An ordered monolayer of the alcohol C4H10O (R-OH → RO* + ½ H2, R = butyl) on bare TiN(100) surface (4.48 molecules per square nanometre, with 2 in the computational cell) was studied in rev-vdW-DF2 (remark: not checked against measurements), where its reaction energy per molecule (from the uncoated surface and the gas, negative if favourable) equals -1.54 eV, its reaction energy per area (from the uncoated surface and the gas, negative if favourable) equals -6.9 eV/nm² and its work function of the uncoated surface equals 3.18 eV.

Within BEEF-vdW on rev-vdW-DF2 geometries, an ordered monolayer of the sulfonic acid C12H26O3S (R-SO3H → RSO3* + ½ H2, R = dodecyl) on bare NiAl(110) surface (4.33 molecules per square nanometre, with 1 in the computational cell) (remark: not checked against measurements) is found to have a reaction energy per molecule (from the uncoated surface and the gas, negative if favourable) of -2.41 eV and a work function of the uncoated surface of 4.93 eV.